Calculated properties

- monoclinic HfO2 in P21/c, Lu on Hf's site next to Ti on Hf's site, charge 0, spin 1/2, about C1 symmetry, nucleus: Hf with 7 O at 2.04 to 2.23 Å, 2.23 Å from the atom with the most spin: DD-PBE0 on HSE06 geometries (remark: hardly checked against measurements for such a metal; the isotropic part lacks core polarization) isotropic hyperfine coupling constant of ¹⁷⁷Hf -13.9 MHz, dipolar ¹⁷⁷Hf hyperfine coupling constant T (A∥ = a_iso + 2T) -0.66 MHz
- ordered Hf0.5Zr0.5O2 in Pc, No. 7, pair made of a Ta atom occupying a Hf lattice site and an O-site vacancy, polar orthorhombic phase, Hf and Zr in alternate (001) planes, charge -2, spin 1/2, on the O site with 1 Hf and 2 Zr at a mean 2.11 Å, about C1 symmetry, nucleus: Hf with 7 O at 2.05 to 2.27 Å, 3.45 Å from the atom with the most spin: DD-PBE0 on HSE06 geometries (remark: hardly checked against measurements for such a metal; the isotropic part lacks core polarization) isotropic hyperfine coupling constant of ¹⁷⁷Hf 6.37 MHz, dipolar ¹⁷⁷Hf hyperfine coupling constant T (A∥ = a_iso + 2T) 0.18 MHz
- wurtzite AlN in P6_3mc, No. 186, pair made of a Hf atom occupying an Al lattice site and a Zn atom occupying an Al lattice site, charge +1, spin 1/2, about Cs symmetry, nucleus: Hf with 5 N at 2.02 to 2.94 Å, part of the defect, 4.98 Å from the atom with the most spin: DD-PBE0 on HSE06 geometries (remark: the isotropic part lacks core polarization) isotropic hyperfine coupling constant of ¹⁷⁷Hf 10.1 MHz, dipolar ¹⁷⁷Hf hyperfine coupling constant T (A∥ = a_iso + 2T) 1.00 MHz
- theta-Al2O3 in C2/m, No. 12, pair made of a Hf atom occupying an Al lattice site and a N atom occupying an O lattice site, charge -1, spin 1/2, on the Al site with 6 O at a mean 1.93 Å and the O site with 4 Al at a mean 1.93 Å, about Cs symmetry, nucleus: Hf with 1 N at 2.02 Å and 5 O at 2.04 to 2.29 Å, part of the defect and with the most spin: PBEsol on HSE06 geometries (remark: hardly checked against measurements for such a metal; the orbital term is left out, and may be large; the isotropic part lacks core polarization) isotropic hyperfine coupling constant of ¹⁷⁷Hf 206 MHz, dipolar ¹⁷⁷Hf hyperfine coupling constant T (A∥ = a_iso + 2T) 9.86 MHz